Simulation summary

AlCl adsorbate on Al/Cu-terminated θ-phase CuAl2(101) was studied in detailed balance with unit sticking on optB88-vdW//rev-vdW-DF2 (remark: the same calculation in rev-vdW-DF2 missed its lab check on binding energies), where its log10 of the desorption rate constant in s⁻¹ (200 °C) equals -2.8, its log10 of the desorption rate constant in s⁻¹ (300 °C) equals 0.3 and its log10 of the desorption rate constant in s⁻¹ (400 °C) equals 2.5.
Within rev-vdW-DF2, the band of the Mo-N stretch of N bonded to Mo and three Ti (mixed with the symmetric Ti-N stretch of N bonded to Mo and three Ti; one mode per cell) at the reacting site after the step N-H* + MoO2Cl2 → N-MoO2Cl* + HCl on TiN(111) capped by a complete NH layer at the positions of the next N layer (0.9 nm² cell) (remark: not checked against measurements; an idealized termination; the product may have lower forms) is found to have an infrared intensity (per cell, field normal to the surface) of 76 km/mol.
Within harmonic transition-state theory on rev-vdW-DF2, the reaction Ni(CH2CHCH2)(Cp)* → Ni(Cp)* + CH2CHCH2* on Si-terminated NiSi2(111) precovered with 5.2 I per nm² (1.15 nm² cell) (remark: this method missed its lab check on clean surfaces' barriers; may be too fast, as any rise to the separated fragments isn't counted) is found to have a log10 of the forward rate constant in s⁻¹ (200 °C) of 6.7, a log10 of the forward rate constant in s⁻¹ (300 °C) of 7.9 and a log10 of the forward rate constant in s⁻¹ (400 °C) of 8.7.
Within optB88-vdW//rev-vdW-DF2, Ru(acac)2(CO)2 adsorbed on Ru(10-15) (acac: acetylacetonate) (remark: the same calculation in rev-vdW-DF2 missed its lab check on binding energies; some starts fell apart, so it may be short-lived) is found to have a harmonic free energy of adsorption at 10 Pa (400 °C) of -1.15 eV.
the gas-phase oxidative addition Ir(CH2CHCH2)(CO)3 + SiH2Cl2 → IrH(CH2CHCH2)(SiHCl2)(CO)3 was studied in PBE0-D3(BJ)//ωB97X-D3(BJ) (remark: the same calculation in ωB97M-V missed its lab check on transition metals' reaction enthalpies), where its reaction enthalpy at 298 K equals -58.1 kJ/mol.
Within RPBE, a single Pt adatom on Rh(111) under 1.5% of biaxial compression (remark: not checked against measurements) is found to have a hopping diffusion barrier in the easiest direction of 0.175 eV.
Within PBEsol at r²SCAN's lattice, a P-on-Ga antisite defect (P_Ga) in GaP (gallium(III) phosphide) (charge 0, C3v symmetry) is found to have a mean distance from P to 3 P neighbours (for the defect's P, 64-site cell, one k-point) of 2.238 Å.
A B-on-Ga substitution (B_Ga) in GaN (gallium(III) nitride) (charge +1, C3v symmetry) was studied in DFT-r2SCAN, where its mean distance from B to 3 N neighbours (for the defect's B) equals 1.533 Å and its net spin moment equals 1 μB.